Calculated properties

| crystal | system | functional | min. intermol. Ti-C dist. [Å] |
|---|---|---|---|
| solid Ti(C9H15N2)(C5H4tBu)Cl2 (C9H15N2 has SMILES CC(C)c1cc(C(C)C)[n-]n1) | molecular crystal in the C2/c structure, primitive cell of 4 formula units | rev-vdW-DF2 | 4.18 |